Computed values

Crystal; Case; Theory; Remark; Result
InGaZnO4 (amorphous, low density, 4.75 g/cm³); O atom (bonded to 2 In and 1 Zn at 2.03 to 2.13 Å), quenched structure 5, no defects; LAK on r²SCAN geometries; "such values missed their lab check; a learned potential made the glass"; C_Q (e²qQ/h) of ¹⁷O 3.73 MHz
amorphous In-Ga-Zn-O (In:Ga:Zn = 10:1:1); "O atom (bonded to 2 In and 1 Ga; 3.19 Å from the defect) at an O vacancy (charge 0; the missing O was bonded to 3 In; nearest metals In at 1.4 Å, In at 2.1 Å, In at 2.2 Å, In at 3.2 Å and In at 3.6 Å)"; r2SCAN; "such values missed their lab check; a learned potential made the glass"; "C_Q (e²qQ/h) of ¹⁷O 4.62 MHz; EFG asymmetry parameter η 0.50"
amorphous In-Ga-Zn-O (In:Ga:Zn = 2:1:1); O atom (bonded to 4 In at 2.10 to 2.28 Å), quenched structure 4, no defects; r2SCAN; "such values missed their lab check; a learned potential made the glass"; "C_Q (e²qQ/h) of ¹⁷O 3.72 MHz; EFG asymmetry parameter η 0.33"
In-Zn-O in the amorphous phase (In:Zn at. ratio 1:5); O atom (bonded to 4 Zn at 1.89 to 2.02 Å), quenched structure 2, no defects; r2SCAN; "such values missed their lab check; a learned potential made the glass"; "C_Q (e²qQ/h) of ¹⁷O -1.49 MHz; EFG asymmetry parameter η 0.69"